Calculated properties

Task: estimate the HSE06 ΔSCF on r2SCAN+rVV10 geometries result for a C atom (in C5H5Mg; bonded to H, 2 C and Mg; one of 5 alike) of the adsorbed product of the step MgCp2 → Mg(C5H5)* + C5H5* on bare Si(100), with buckled dimers (p(2×2)) (coverage 0.85 per nm²) (remark: not checked against measurements; the product may have lower forms).
Answer: shift in carbon 1s binding energy from that of carbon bonded to H, 2 C and Mg in gaseous bis(cyclopentadienyl)magnesium -0.88 eV

Q: What does r2SCAN ΔSCF on r2SCAN+rVV10 geometries give for a C atom (in CH3Al; bonded to 3 H and Al) of the adsorbed product of the step AlMe2* → AlMe* + Me* (earlier: AlMe3 monomer dissociates at its bond to Me) on clean (111) surface of copper (1.14 nm⁻² coverage) (remark: not checked against measurements; the product may have lower forms; the hole is probably overscreened in this small cell)?
A: The vacuum-referenced C 1s BE shift (adsorbate-free substrate's work function added) from the vapor-phase AlMe3 value for C with bonds to 3 H and Al is -0.76 eV and the final-state (screening) part of the C 1s shift (relative to C bonded to 3 H and Al in gaseous AlMe3, after adding the adsorbate-free surface's work function) is -2.07 eV.

Task: estimate the PBEsol ΔSCF on r2SCAN+rVV10 geometries result for a C atom (in C4H10AlO; bonded to 3 H and Al, and to Al of the surface) of reacted AlMe2(OiPr) (split into C4H10AlO (on Al and O) and CH3 (on Al)) on Al2O3(0001) (α phase, clean surface) (0.73 nm⁻² coverage) (remark: not checked against measurements; other products may be lower).
Answer: chemical shift of the carbon 1s binding energy relative to carbon bound to 3 H and Al in dimethylaluminium isopropoxide vapour 0.16 eV

Task: estimate the PBEsol ΔSCF on r2SCAN+rVV10 geometries result for a C atom (bonded to 3 H and C; C-C 1.52 Å) of intact adsorbed Hf(NEtMe)4 on fluorinated monoclinic HfO2(-111) surface (18.3 F/nm²) (0.76 nm⁻² coverage) (remark: not checked against measurements; the surface is metastable, as it has a lower form; a bond of the surface opens).
Answer: C 1s BE shift referenced to C attached to 3 H and one C in TEMAHf vapor 1.58 eV